Simulation summary

According to r2SCAN+rVV10, a C atom (bonded to 3 H and C; one of 2 alike) of intact adsorbed AlMe2(OiPr) on α-cristobalite SiO2(101) with 4.9 single silanols per nm² (coverage 0.61 per nm²) has a bond length C-H of 1.09 Å, a bond length C-C of 1.52 Å and a height above the adsorbate-free surface's top heavy atom of 3.0 Å.